Simulation summary

Tb2FeSi2 (C2/m)
functional: r2SCAN+rVV10
density: 7.38 g/cc
E_hull (compound itself excluded from the hull): 30 meV/atom
electronic density of states at the Fermi level N(E_F): 0.45 per eV per atom

BaY2O4 (Pnma)
functional: r2SCAN+rVV10
density: 5.83 g/cc
E_hull (compound itself excluded from the hull): -38 meV/atom
cohesion energy: 6.84 eV/atom

Al8Si (I4/mmm)
functional: r²SCAN
density: 2.88 g/cc
E_hull (compound itself excluded from the hull): 64 meV/atom
cohesion energy: 3.65 eV/atom
electronic density of states at the Fermi level N(E_F): 0.38 per eV per atom

HgCd (R-3m)
functional: r²SCAN
density: 11.09 g/cc
E_hull (compound itself excluded from the hull): 3 meV/atom
cohesion energy: 0.77 eV/atom
electronic density of states at the Fermi level N(E_F): 0.33 per eV per atom

Ag2P3O9 (P63/mcm)
functional: r²SCAN
density: 4.07 g/cc
E_hull (compound itself excluded from the hull): 3 meV/atom
cohesion energy: 4.73 eV/atom
electronic density of states at the Fermi level N(E_F): 0.21 per eV per atom

Zn2NiTeO6 (C2/c)
functional: r2SCAN+U
density: 6.32 g/cc
E_hull (compound itself excluded from the hull): 46 meV/atom

MgB2O4 (Pbcn)
functional: r²SCAN
density: 2.68 g/cc
E_hull (compound itself excluded from the hull): 69 meV/atom
cohesion energy: 6.33 eV/atom

PaMnSi2 (Pnma)
functional: r²SCAN
density: 8.40 g/cc
E_hull (compound itself excluded from the hull): -7 meV/atom
cohesion energy: 5.25 eV/atom
electronic density of states at the Fermi level N(E_F): 0.76 per eV per atom